{"compound": "Ag₈SnSe₆", "space_group": "Pmn2₁, No. 31", "method": "DFT-r2SCAN", "DOS-weighted average of E − E_VBM over occupied Se 4p states [eV]": -2.78}
{"compound": "CsLa₂CuSeS₃", "space_group": "Cmcm, No. 63", "method": "r2SCAN+rVV10", "DOS-weighted average of E − E_VBM over occupied Cu 3d states [eV]": -1.56, "Se 4p electron count per atom (filled states)": 4.8, "DOS-weighted average of E − E_VBM over occupied Se 4p states [eV]": -2.30, "S 3p electron count per atom (filled states)": 4.8, "DOS-weighted average of E − E_VBM over occupied S 3p states [eV]": -2.62}
{"compound": "Cs₂MgHf₂Te₆", "space_group": "C2/m, No. 12", "method": "r2SCAN+rVV10", "DOS-weighted average of E − E_VBM over occupied Te 5p states [eV]": -2.28}
{"compound": "RbTl₅Br₆", "space_group": "C2/m, No. 12", "method": "r2SCAN+rVV10", "DOS-weighted average of E − E_VBM over occupied Br 4p states [eV]": -1.80}